DFT results

With r²SCAN, we obtain for AlAg2NaCl6 in R3 (+1.6% biaxial strain parallel to (10-10)) an average electron effective mass of 0.37 m_0.
Calculations on palladium in Im-3m with MEAM (force field) yield an energy difference ΔE with respect to the P63/mmc phase of 159.3 meV per atom.
With HSE, we obtain for SnNS3 in R-3 (-3.6% uniaxial strain along [11-20], other dimensions held) a calculated band gap of 0.00 eV.
With SevenNet-0 (machine-learned potential), we obtain for Zn2AuCdY4 in Pmm2 (+2.25% equibiaxial strain in (100), other strain components zero) a strain energy E_s of 10.21 meV per atom and a direction-averaged in-plane stress σ_ip (positive for tension) of 2.877 GPa.